First-principles data

Within PET-OMat-S (machine-learned potential), Ag3Al5 (space group P-6m2) is found to have an E_form of -0.02 eV atom⁻¹. Within r2SCAN, Sn2SiGe3 (space group No. 8) is found to have an E_form of 0.06 eV atom⁻¹. Within PBEsol, Al3Cu2Y (space group No. 191) is found to have an E_form of -0.45 eV atom⁻¹. MgGeN2 (space group No. 122) was studied in SevenNet-0 (machine-learned potential), where its E_form equals -0.61 eV atom⁻¹. Cu4NiRu (space group No. 123) was studied in SevenNet-l3i5 (machine-learned potential), where its E_form equals 0.11 eV atom⁻¹. Within r2SCAN-L, In2Mg2ScBa (space group No. 164) is found to have an E_form of -0.35 eV atom⁻¹. AlGaIn2As4 (space group No. 160) was studied in r2SCAN+D3(BJ)-ATM (remark: doubtful: it includes the strain energy of another functional's geometry), where its E_form equals -0.42 eV atom⁻¹. Al4PAsSb2 (space group No. 38) was studied in LDA, where its E_form equals -0.28 eV atom⁻¹. Within HSE06, Co2La2I (space group No. 187) (remark: doubtful: it includes the strain energy of another functional's geometry) is found to have an E_form of -0.38 eV atom⁻¹. Al4Pd2CaBa (space group No. 38) was studied in PET-OMAD-S (machine-learned potential), where its E_form equals -0.59 eV atom⁻¹. hexagonal Li3P (space group No. 194) was studied in HSE06, where its E_form equals -0.78 eV atom⁻¹. Within SevenNet-l3i5+D3(BJ) (machine-learned potential), Zn2KBO3Cl2 (space group No. 155) is found to have an E_form of -1.88 eV atom⁻¹. Within PBEsol, CuNaK2F6 (space group No. 225) is found to have an E_form of -2.31 eV atom⁻¹. Rh4TiHf3Sb4 (space group No. 215) was studied in PET-OMat-S (machine-learned potential), where its E_form equals -0.89 eV atom⁻¹. Within LDA, CuZr2As4 (space group No. 115) (remark: doubtful: it includes the strain energy of another functional's geometry) is found to have an E_form of -0.75 eV atom⁻¹. Au4Cd2Sn3BiSb2 (space group I-42m) was studied in optB86b-vdW (remark: doubtful: it includes the strain energy of another functional's geometry), where its E_form equals -0.08 eV atom⁻¹. Within r2SCAN, SnPbSc2O6 (space group No. 146) is found to have an E_form of -2.65 eV atom⁻¹. Within PBEsol, Ga2Mg2O5 (space group No. 160) is found to have an E_form of -2.27 eV atom⁻¹. BTaO4 (space group F-43m) was studied in SCAN, where its E_form equals -2.78 eV atom⁻¹. Within HSE06, Rb2SiGeH6 (space group No. 6) is found to have an E_form of -0.15 eV atom⁻¹. SnPb4Se3Te2 (space group No. 160) was studied in TPSS (remark: doubtful: it includes the strain energy of another functional's geometry), where its E_form equals -0.49 eV atom⁻¹. MgRbTeI (space group No. 156) was studied in mBEEF, where its E_form equals -1.32 eV atom⁻¹. Within r2SCAN, ZrYSb (space group No. 129) is found to have an E_form of -0.97 eV atom⁻¹. Within PET-OMAD-S (machine-learned potential), Zn2Ag2SrBa (space group No. 164) is found to have an E_form of -0.23 eV atom⁻¹.